Crystal & System & Theory & Remark & Stable charge state q for E_F anywhere in the In₀.₅Ga₀.₅As band gap [e] \\
\hline
Zn on Ga's site with added H near the interface of Al2O3 on cation-terminated In0.5Ga0.5As(001) & 3.4 Å into the In0.5Ga0.5As from interface 1, the upper cation-terminated (001) face of In0.5Ga0.5As against Al2O3 & HSE06 & one site in one model; shallow levels aren't counted & 0.00 \\